Calculated properties

DFT (PBE) run on antifluorite rubidium sulphide, -1% biaxial strain in the (001) plane finished: lowest optical phonon at the zone centre (negative if imaginary) = 79.85 cm⁻¹, mean electronic relative permittivity = 3.193
DFT (PBE) run on MgInAlO4 in R3m, +2% uniaxial strain along [1-100], other dimensions held finished: energy relative to the unstrained cell = 3.363 meV/atom, uniaxial stress, positive in tension = 4.603 GPa
DFT-LDA run on ZrPt3Si3Ge in Pm finished: density of states within about 0.2 eV of the Fermi level = 0.444 states/eV per atom
SevenNet-l3i5 (machine-learned potential) run on GeO6Zr2 in C222 finished: lowest optical phonon at the zone centre (negative if imaginary) = 37.71 cm⁻¹
DFT (PBE) run on ordered Ge0.5Si0.5O2 in Cmmm, +1.6% biaxial strain in the (001) plane, other dimensions held finished: mean distance to the nearest neighbour = 1.840 Å, shortest distance from Ge to its first shell of neighbours = 1.879 Å, longest distance from Ge to its first shell of neighbours = 1.999 Å
DFT (PBE) run on Co3Ni2SnSr in P63/mmc finished: volume = 15.2 Å³ per atom
PBE0 run on PbGeTe2 in R3m finished: calculated smallest direct gap = 1.392 eV
DFT-LDA run on Co2Fe2Pt in I4mm (remark: doubtful) finished: lattice constant c = 15.72 Å